LaPdSbO6 (P312); r2SCAN+rVV10; mass density: 6.25 g cm⁻³; formation energy with respect to competing phases: -30 meV/atom; energy of cohesion: 5.13 eV atom⁻¹
TiWBr₆ (P4₂/m); r2SCAN+U+rVV10; mass density: 4.85 g cm⁻³; formation energy with respect to competing phases: 25 meV/atom
Ta₄NbSi₂B (Ima2); DFT (PBE); mass density: 12.15 g cm⁻³; formation energy with respect to competing phases: 16 meV/atom; energy of cohesion: 7.51 eV atom⁻¹; total DOS at the Fermi energy: 0.19 per eV per atom
FeRu(BO₃)₂ (P1̄); r2SCAN+U; mass density: 4.88 g cm⁻³; formation energy with respect to competing phases: 54 meV/atom